First-principles data

With HSE, we obtain for Vac_As-mediated Te_As diffusion in zinc-blende aluminum arsenide (q=0) a migration barrier in all three dimensions of 2.55 eV and a highest TS energy among impurity hops of 2.32 eV.